Calculated properties

| crystal | system | method | remark | result |
|---|---|---|---|---|
| Nb at the Σ7 (0001) twist boundary in hexagonal close-packed Ru | one segregated atom for every 1.33 nm² of boundary | r2SCAN meta-GGA | only its sign was checked against measurements | Rice-Wang strengthening energy per solute atom (positive = strengthening, negative = embrittling), solute in its most stable site on either fracture surface -0.18 eV; change in work of separation per unit area (solute at its most stable site on either fracture surface) -0.02 J m⁻² |
| In at the Ir(111)/TiN(111) coincidence interface with Ti-terminated TiN | 1 solute per 1.02 nm², 16:13 surface unit cell match, twist angle 13.9°, TiN strain 0.8% and 0.8% | DFT (PBEsol) | the same calculation in r2SCAN missed its lab check; an idealized interface, with no sites tried inside the TiN; the conductor would break within itself first | Rice-Wang embrittlement energy per solute atom, signed negative for embrittlers and positive for cohesion enhancers, solute ending up on the Ir fracture surface -1.90 eV |
| (11-21) twin boundary of WC-structure TaN doped with F on an interstitial site | one segregated atom for every 0.66 nm² of boundary | r2SCAN meta-GGA | not checked against measurements; the host has moments that may be an artifact | Rice-Wang strengthening energy per solute atom (positive = strengthening, negative = embrittling), solute in its most stable site on either fracture surface -5.25 eV; change in work of separation per unit area (solute at its most stable site on either fracture surface) -1.28 J m⁻²; surface segregation energy from an interstitial site in bulk TaN, solute at its most stable site on either fracture surface (negative if bound) -6.36 eV |
| Co on the Si site at the coincidence interface between tetragonal MoSi2(110) and Ti-terminated TiN(111) | 1 solute per 0.71 nm², 4:9 surface unit cell match, twist angle 0.1°, TiN strain 0.9% and 0.6% | RPBE | the same calculation in r2SCAN missed its lab check; an idealized interface, with no sites tried inside the TiN; the conductor would break within itself first | Rice-Wang change in cleavage work per impurity atom (negative when embrittling), impurity left on the MoSi2 side of the cleaved interface -0.67 eV |
| Ru-for-Si substitution at the (113) twin interface in TiSi2 with the C54 structure | one impurity atom per 0.72 nm², a being the shortest cell edge and c the longest | r2SCAN meta-GGA | not checked against measurements; the fracture surfaces are metastable | Rice-Wang strengthening energy per solute atom (positive = strengthening, negative = embrittling), solute in its most stable site on either fracture surface 0.39 eV; change in work of separation per unit area (solute at its most stable site on either fracture surface) 0.09 J m⁻²; solute segregation energy to the free surface of TiSi2, substitutional bulk reference, most favourable site on either fracture surface (negative favours segregation) -2.05 eV |
| Co at the Mo(110)/TiN(001) coincidence interface | 1 solute per 0.84 nm², 12:10 surface unit cell match, twist angle 26.2°, TiN strain -1.9% and -4.1% | RPBE | the same calculation in r2SCAN missed its lab check; an idealized interface, with no sites tried inside the TiN; the fracture surfaces are metastable | Rice-Wang change in cleavage work per impurity atom (negative when embrittling), impurity left on the TiN side of the cleaved interface 3.46 eV |
| interstitial O at the coincidence interface of tetragonal MoSi2(110) with O-terminated α-quartz SiO2(0001) | one solute atom per 1.59 nm², matched at 9:7 surface cells, rotated by 19°, SiO2 strained by 4.4% and 4% | r2SCAN meta-GGA | this method missed its lab check; an idealized interface, with no sites tried inside the SiO2; the partner has distorted; the fracture surfaces are metastable; the conductor would break within itself first; the bare oxygen-rich face may have a lower form | Rice-Wang change in cleavage work per impurity atom (negative when embrittling), impurity left on the MoSi2 side of the cleaved interface 0.15 eV; solute effect on work of separation, ΔW_sep per unit area, solute on the MoSi2 cleavage surface 0.02 J m⁻² |
| Zn substituting for Al at the Σ3 (111)[1-10] symmetric tilt grain boundary in CsCl-type RhAl | one solute atom per 0.61 nm² | RPBE | not checked against measurements; the fracture surfaces are metastable | Rice-Wang strengthening energy per solute atom (positive = strengthening, negative = embrittling), solute in its most stable site on either fracture surface -0.12 eV |
| Cu segregant at the Σ3 (112)[1-10] STGB in bcc Ta | one segregated atom for every 0.80 nm² of boundary | r2SCAN meta-GGA | only its sign was checked against measurements; the host has moments that may be an artifact | Rice-Wang strengthening energy per solute atom (positive = strengthening, negative = embrittling), solute in its most stable site on either fracture surface -1.32 eV; change in work of separation per unit area (solute at its most stable site on either fracture surface) -0.26 J m⁻² |
| Sb at the Σ13 (320) symmetric tilt grain boundary about [001] in fcc Cu | one segregated atom for every 0.69 nm² of boundary | RPBE | only its sign in r2SCAN was checked against measurements | effect of solute on work of separation, per solute atom, Rice-Wang (positive = cohesion-enhancing, negative = embrittling), without solute rearrangement to other surface sites -0.82 eV |
| niobium at the Σ5 (210)[001] symmetric tilt grain boundary in fcc rhodium | one segregated atom for every 0.81 nm² of boundary | DFT (PBEsol) | only its sign in r2SCAN was checked against measurements | Rice-Wang strengthening energy per solute atom (positive = strengthening, negative = embrittling), solute in its most stable site on either fracture surface -0.12 eV |
| RuAl (CsCl prototype), Σ5 (210)[001] symmetric tilt GB, P on Al site | one segregated atom for every 1.19 nm² of boundary | DFT (PBEsol) | not checked against measurements | Rice-Wang strengthening energy per solute atom (positive = strengthening, negative = embrittling), solute in its most stable site on either fracture surface 0.32 eV |
| bismuth at the Σ5 (310)[001] symmetric tilt grain boundary in bcc molybdenum | one segregated atom for every 0.78 nm² of boundary | r2SCAN meta-GGA | only its sign was checked against measurements | Rice-Wang strengthening energy per solute atom (positive = strengthening, negative = embrittling), solute in its most stable site on either fracture surface -3.45 eV; change in work of separation per unit area (solute at its most stable site on either fracture surface) -0.70 J m⁻² |
| Al3Sc(111)/SiO2(0001) coincidence interface (α-quartz, O-terminated), Ru on Al site | 1 solute per 0.87 nm², 3:4 surface unit cell match, twist angle 30°, SiO2 strain 1.7% and 1.7% | r2SCAN meta-GGA | this method missed its lab check; an idealized interface, with no sites tried inside the SiO2; the partner has distorted; a lower structure may exist; the conductor would break within itself first; the fracture surfaces are metastable; the bare oxygen-rich face may have a lower form | Rice-Wang change in cleavage work per impurity atom (negative when embrittling), impurity left on the Al3Sc side of the cleaved interface 0.59 eV; solute effect on work of separation, ΔW_sep per unit area, solute on the Al3Sc cleavage surface 0.11 J m⁻² |
| H interstitial segregant at the (112)[1-10] symmetrical tilt grain boundary in CuAl2 (θ phase) | one segregated atom for every 0.83 nm² of boundary | RPBE | not checked against measurements; the fracture surfaces are metastable | Rice-Wang strengthening energy per solute atom (positive = strengthening, negative = embrittling), solute in its most stable site on either fracture surface -0.80 eV |
| F_i at the B20-CoSi(001)/Ru(0001) commensurate interface | 1 solute per 0.96 nm², 5:15 surface unit cell match, twist angle 11.6°, Ru strain 2.5% and -1.4% | DFT (PBEsol) | the same calculation in r2SCAN missed its lab check; an idealized interface, with no sites tried inside the Ru; the interface was relaxed in a higher electronic state; the conductor would break within itself first | Rice-Wang change in cleavage work per impurity atom (negative when embrittling), impurity left on the CoSi side of the cleaved interface -4.22 eV |
| Ru at the coincidence interface of Mo(110) with Ru(0001) | 1 solute per 1.05 nm², 15:16 surface unit cell match, twist angle 24.7°, Ru strain 3% and 0.9% | DFT (PBEsol) | the same calculation in r2SCAN missed its lab check; an idealized interface, with no sites tried inside the Ru | Rice-Wang embrittlement energy per solute atom, signed negative for embrittlers and positive for cohesion enhancers, solute ending up on the Mo fracture surface -0.14 eV |
| Zn_Cu at the θ-CuAl2(001)/TiN(001) CSL interface with Al termination of the θ-CuAl2 | 1 solute per 0.72 nm², 1:4 surface unit cell match, twist angle 0°, TiN strain 0.3% and 0.3% | RPBE | the same calculation in r2SCAN missed its lab check; an idealized interface, with no sites tried inside the TiN | Rice-Wang change in cleavage work per impurity atom (negative when embrittling), impurity left on the CuAl2 side of the cleaved interface -0.21 eV |
| N at the Rh(111)/α-quartz SiO2(0001) coincidence interface with O-terminated SiO2 | 1 solute per 0.81 nm², 13:4 surface unit cell match, twist angle 13.9°, SiO2 strain -1.5% and -1.5% | DFT (PBEsol) | the same calculation in r2SCAN missed its lab check; an idealized interface, with no sites tried inside the SiO2; the fracture surfaces are metastable; the bare oxygen-rich face may have a lower form | Rice-Wang embrittlement energy per solute atom, signed negative for embrittlers and positive for cohesion enhancers, solute ending up on the Rh fracture surface -1.39 eV |
| Sc at the Cu(111)/β-Si3N4(0001) coincidence interface | 1 solute per 0.50 nm², 9:1 surface unit cell match, twist angle 0°, Si3N4 strain -0.3% and -0.3% | DFT (PBEsol) | the same calculation in r2SCAN missed its lab check; an idealized interface, with no sites tried inside the Si3N4; the conductor would break within itself first; the fracture surfaces are metastable; includes a transfer of charge that parted faces wouldn't have | Rice-Wang change in cleavage work per impurity atom (negative when embrittling), impurity left on the Si3N4 side of the cleaved interface -1.02 eV |
| Cu replacing Ni at the coincidence heterointerface of NiAl(110) and the Ta-terminated (0001) face of WC-prototype TaN | 1 solute per 1.51 nm², 13:20 surface unit cell match, twist angle 16.1°, TaN strain 1.5% and -0.6% | r2SCAN meta-GGA | this method missed its lab check; an idealized interface, with no sites tried inside the TaN; the host has moments that may be an artifact; the conductor would break within itself first | Rice-Wang change in cleavage work per impurity atom (negative when embrittling), impurity left on the NiAl side of the cleaved interface -0.19 eV; solute effect on work of separation, ΔW_sep per unit area, solute on the NiAl cleavage surface -0.02 J m⁻² |
| Cu substituting for Sc at the coincidence interface of Al3Sc(111) with Si-terminated 3C-SiC(111) | one solute atom per 1.16 nm², matched at 4:13 surface cells, rotated by 13.9°, SiC strained by 4.1% and 4.1% | RPBE | the same calculation in r2SCAN missed its lab check; an idealized interface, with no sites tried inside the SiC; the conductor would break within itself first; includes a transfer of charge that parted faces wouldn't have | Rice-Wang change in cleavage work per impurity atom (negative when embrittling), impurity left on the SiC side of the cleaved interface 1.44 eV |
| Ti substituting for Mo at the (211) twin boundary in C11b MoSi2 | one segregated atom for every 0.85 nm² of boundary | RPBE | not checked against measurements | Rice-Wang strengthening energy per solute atom (positive = strengthening, negative = embrittling), solute in its most stable site on either fracture surface -0.21 eV |
| interstitial F at the coincidence interface of tetragonal MoSi2(110) with N-terminated wurtzite AlN(000-1) | 1 solute per 0.71 nm², 4:9 surface unit cell match, twist angle 0.1°, AlN strain -2.8% and -3.1% | RPBE | the same calculation in r2SCAN missed its lab check; an idealized interface, with no sites tried inside the AlN; a lower, rearranged form isn't counted; a lower, rearranged form on a fracture surface isn't counted; the conductor would break within itself first; the fracture surfaces are metastable | Rice-Wang change in cleavage work per impurity atom (negative when embrittling), impurity left on the MoSi2 side of the cleaved interface -1.24 eV |